| formula | symmetry | system | method | result |
|---|---|---|---|---|
| orthorhombic Cu4SrO3 | Pbcn | - | r²SCAN | total magnetic moment per atom 0.0 μB/atom |
| YCoRu | Imma | double counting: fixed, bands: r2scan, kelvin: 600 | r2SCAN+DMFT at 600 K with a fixed double counting, paramagnetic | Eg (DMFT, paramagnetic) 0.0 eV; largest PM-state long-lived site magnetic moment along one axis calculated with DMFT 0.50 μ_B; max. local √⟨m_z²⟩ (DMFT) 1.51 μ_B |
| cubic VTi2N4 | Fd-3m | - | r²SCAN | rigidity modulus 122 GPa; tensile modulus 316 GPa |
| Ni3RuSb3 | Cc | - | r2SCAN+rVV10 | cell volume per atom 16 Å³ per atom |
| monoclinic Nb4Gd3O3 | C2/m | - | r²SCAN | crystal density 8.60 g/cm3; energy above the lowest-energy combination of other phases 350 meV per atom; cohesive energy (E_coh) 6.14 eV atom⁻¹; DOS at EF 0.35 per eV per atom |
| cubic VSe2 | F-43m | - | r2SCAN+rVV10 | enthalpy of formation -0.8 eV atom⁻¹ |
| orthorhombic BeFe2CeB5 | Imm2 | - | r²SCAN | B0 190 GPa |
| Ga2SbAs3 | P3m1 | - | r2SCAN+rVV10 | cell volume per atom 24 Å³ per atom |